[transition-state theory on r2SCAN+rVV10] non-crystalline Al₂O₃ with 7.2 surface OH groups per square nanometer, reaction C4H4N* + H2 → pyrrole + H* at a full inhibitor layer of pyrrole (bound by pyrrole + OH* → C4H4N* + H2O; 2.7 per nm²), in-plane cell area 1.11 nm², pressure of the gas 10 Pa (remark: this method missed its lab check on layers' densities and losses; a higher saddle may lie on the way; one patch of a glass that a learned potential made; the slab has a lower form): log10 of the net rate per site in s⁻¹ at 150 °C, ignoring competing reactions = -17.3, log10 of the net rate per site in s⁻¹ at 250 °C, ignoring competing reactions = -13.5, log10 of the net rate per site in s⁻¹ at 350 °C, ignoring competing reactions = -11.0, log10 of the net rate per site in s⁻¹ at 450 °C, ignoring competing reactions = -9.2
[transition-state theory on r2SCAN+rVV10] non-crystalline SiO₂ with 4.1 surface OH groups per square nanometer, reaction Mo(cht)(CO)3 → Mo(cht)(CO)2* + CO (Mo(cht)(CO)3 = tricarbonyl(cycloheptatriene)molybdenum), in-plane cell area 1.45 nm², pressure of the gas 10 Pa (remark: this method missed its lab check on sticking probabilities; one patch of a glass that a learned potential made; the slab has a lower form): Arrhenius activation energy referenced to the adsorbed state at 250 °C = 1.80 eV, log10 of the prefactor of the reaction from the adsorbed state in s⁻¹ at 250 °C = 14.1, log10 of the forward rate constant from the adsorbed state (s⁻¹) at 250 °C = -3.3, log kb (base 10, backward reaction, s⁻¹) at 250 °C = 10.2, lg of the reactive collision probability at the surface at 250 °C = -12.5
[LAK] ScCuSi (P-62m), r²SCAN geometry: ⟨vF⟩ = 4.35 ×10⁵ m/s
[scalar-relativistic ωB97M-V] Y + Pb system (two neutral atoms in free space), lowest-lying state found, measured from the free-atom dissociation limit (remark: not checked against measurements): energy relative to the separated atoms at R = 0.35 Å = 10782.9 eV, energy relative to the separated atoms at R = 0.4 Å = 7436.6 eV, energy relative to the separated atoms at R = 0.45 Å = 5213.5 eV, energy relative to the separated atoms at R = 0.5 Å = 3728.9 eV, energy relative to the separated atoms at R = 0.6 Å = 2053.4 eV, energy relative to the separated atoms at R = 0.7 Å = 1210.9 eV
[ωB97M-V//ωB97X-D3(BJ)] electron-induced loss of a singly charged chlorine cation from gas-phase HfCl₃Br leaving neutral HfCl₂Br and 2 free electrons (remark: not checked against measurements): reaction threshold energy from thermochemistry at 0 K = 18.21 eV
[ωB97X-D3(BJ)] gaseous RhCp(CO)2⁻, doublet, anion of: dicarbonyl(cyclopentadienyl)rhodium: ZPE correction = 2.623 eV
[r2SCAN+rVV10] Pca2₁ HfO₂ with 12.5% Al on cation sites, compensated by vacancies on 3.12% of O sites, stress-free, one Hf₂₈Al₄O₆₂ SQS, homogeneous ferroelectric reversal, oxygen shifting across the cation planes via the Pbcm phase (remark: this method missed its lab check; a more distorted form of the stress-free polar phase is lower; real films switch at far lower fields): Ec,int from the path's maximum slope, forward direction = 19.9 MV/cm, ideal coercive field from the steepest point of the switching energy profile, backward = 17.6 MV/cm
[r²SCAN] low-density a-InGaZnO₄ (ρ = 5.24 g/cm³), Zn atom (bonded to 4 O; 3.59 Å from the defect) at an O vacancy holding one H (charge +1; as H on metal; the missing O was bonded to 2 Ga and 1 Zn; nearest metals Ga at 1.8 Å, Zn at 2.0 Å, Ga at 2.7 Å, Zn at 3.1 Å and Zn at 3.6 Å) (remark: not checked against measurements; a learned potential made the glass; without the cell's charged background, about 0.2 eV higher per unit of positive charge; with the core hole its sign may differ): initial-state Zn 1s core-level binding energy shift relative to the Zn average in the defect-free film = 0.13 eV, defect-induced initial-state shift in the Zn 1s binding energy of the same atom = 0.17 eV
[DLPNO-CCSD(T)/CBS//B3LYP-D4 plus ωB97M-V/SMD solvation] Si-H bond cleavage in SiH(SiH₃)₂-H (Si cluster model) by aqueous F⁻, 1 further explicit water, etchant at 1 mol/L, associative path (remark: this method missed its lab check; the change with temperature is unreliable; with so few waters the separated reactants lie too high, so the etchant seems too reactive): per-bond log10 TST rate (rate in s⁻¹) for 1 M etchant at T = 80 °C = 0.4
[PBE0-D3(BJ)//ωB97X-D3(BJ)] gas-phase dissociative ionization e⁻ + GaBr3(thf) → GaBr2(thf)⁺ + Br + 2 e⁻, thf: tetrahydrofuran (remark: not checked against measurements): reaction threshold energy from thermochemistry at 0 K = 10.02 eV
[r²SCAN] amorphous In-Ga oxide (In:Ga = 1:5), In atom (bonded to 6 O at 2.10 to 2.32 Å), defect-free, quenched sample 2 (remark: such values missed their lab check, which had only other elements; a learned potential made the glass): ¹¹⁵In quadrupolar coupling constant C_Q = 216 MHz, electric field gradient asymmetry parameter = 0.66
[rev-vdW-DF2] RhCl(PF₃)₂* dissociation to Rh(PF₃)₂* + Cl* on NH/Rh(111) with 5.7 NH species/nm², in-plane cell area 1.57 nm²: Rh-Cl separation at the saddle point for the dissociating bond = 2.98 angstrom, ν_imag of the transition state (magnitude, slab frozen) = 85 cm^-1, net charge on the adsorbate at the saddle point (Bader partitioning) = -0.68 e, zero-point energy correction to the forward activation energy = -0.01 eV
[ωB97X-D3(BJ)] gaseous MoO2(OEt)⁻, singlet, anion of: ethoxodioxomolybdenum: ZPE correction = 2.058 eV
[r2SCAN on r2SCAN+rVV10 geometries] clean W(110) surface, Cl atom (in Cl2HSi; bonded to Si, and to W of the surface) of reacted SiHCl3 (split into Cl2HSi (on W) and Cl (on W)), θ = 0.88 nm⁻² (remark: other products may be lower): Q_Bader of Cl (ground state) = -0.70 e, Bader charge on Cl in the core-hole state, including the charge of the hole = -0.09 e, Bader electrons gained by the adsorbate upon core-hole creation (overestimates the charge transfer) = 0.65
[one-shot HSE06 on r2SCAN+rVV10 orbitals and geometries] m-HfO₂ (010) slab in vacuum (P21/c, 7 cation layers), pristine surface (remark: this method missed its lab check; the k-mesh can miss a band edge): ionisation energy from the bulk band edge (mean of both faces) = 9.00 eV
[dielectric-dependent range-separated hybrid r2SCAN] Ge on In's site beside a vacancy of Se in free-standing monolayer InSe: q at EF = E_VBM + Eg/2 = 0.00 e, highest accessible stable charge state q = 1 e, lowest stable charge state = -1 e